- antiperovskite Ca3SnO in Pm-3m: AM05 (remark: doubtful) wavenumber of the lowest-lying optical phonon at the Brillouin zone centre (negative if imaginary) 128.7 1/cm
- Mg14SiPb in Amm2: SevenNet-l3i5 (machine-learned potential) wavenumber of the lowest-lying optical phonon at the Brillouin zone centre (negative if imaginary) 36.72 1/cm